Task: estimate the transition-state theory on r2SCAN+rVV10 result for the reaction O-VOCl2* + H2O → O-VOCl(OH)* + HCl (co-reactant's ligand exchange; following O-H* + VOCl3 → O-VOCl2* + HCl; the grafted V is bonded to one O of the surface) on α-cristobalite SiO2(101) with 4.9 single silanols per nm² (1.63 nm² cell) (remark: this method missed its lab check on barriers; the products lie above the transition state).
Answer: log10 of the rate of crossing the barrier in s⁻¹ (from the gas at 1 Torr, per free site, 100 °C) 2.7, log10 of the rate of crossing the barrier in s⁻¹ (from the gas at 1 Torr, per free site, 200 °C) 2.2, log10 of the rate of crossing the barrier in s⁻¹ (from the gas at 1 Torr, per free site, 300 °C) 2.0, log10 of the rate of crossing the barrier in s⁻¹ (from the gas at 1 Torr, per free site, 400 °C) 1.8, log10 of the rate constant of crossing the barrier in s⁻¹ (from the adsorbed state, 100 °C) 4.9 and log10 of the rate constant of crossing the barrier in s⁻¹ (from the adsorbed state, 200 °C) 6.3

Q: What does transition-state theory on r2SCAN+rVV10 give for the etch step H2O2(g) → H2O (near the surface, with no covalent bond to it) + O (on the site's own Ge and its neighbour Si), with the surface's Ge-Si (the named bond) parted (the first reaction of H2O2 near the Ge-Si dimer bond of (*Si)2(*SiH)GeH; Ge in place of the reacting Si atom) on Si(100)-(2×1), with one H on each dimer atom (1.18 nm² cell) (remark: this method missed its lab check on barriers; another bond may react more easily)?
A: The log10 of the rate of crossing the barrier in s⁻¹ (from the gas at 1 Torr, per free site, 25 °C) is -6.2, the log10 of the rate of crossing the barrier in s⁻¹ (from the gas at 1 Torr, per free site, 250 °C) is -2.4, the log10 of the rate of crossing the barrier in s⁻¹ (from the gas at 1 Torr, per free site, 600 °C) is -0.3, the log10 of the rate constant of crossing the barrier in s⁻¹ (from the adsorbed state, 25 °C) is 0.2 and the log10 of the rate constant of crossing the barrier in s⁻¹ (from the adsorbed state, 250 °C) is 5.2.